Within r²SCAN, Na6Sr4TaSbO12 in F222 is found to have a volume per atom of 13.8 A^3/atom.
Within r²SCAN, BaNb2O3 in Cmcm is found to have a volume per atom of 15.1 A^3/atom.
Si5O4Se6 in P42/m was studied in r²SCAN, where its volume per atom equals 49.9 A^3/atom.
Ag23SbBAs7S32 in Cm was studied in r2SCANh, where its volume per atom equals 22.6 A^3/atom.
Within r2SCAN+U, Ba2CaCrO6 in P21/m is found to have a volume per atom of 16.9 A^3/atom.
Within r2SCAN+rVV10, ZnI2 in P1 is found to have a volume per atom of 36.0 A^3/atom.
Within r²SCAN, Ni3Ge2Si in P21/c is found to have a volume per atom of 12.8 A^3/atom.
Zr2TiNi2 in Pnnm was studied in r²SCAN, where its volume per atom equals 16.8 A^3/atom.